First-principles data

cubic Pb7SnTe8 (space group No. 225), (110) surface plane, a half layer of Pb4Te4 termination above Pb3SnTe4, from the bulk band edges by r2SCAN+rVV10 → EA 3.74 eV
orthorhombic SrSc2O4 (space group No. 63), (130) surface plane, SrO termination above 2 O by DFT (r2SCAN) → surface energy γ 0.91 J m⁻²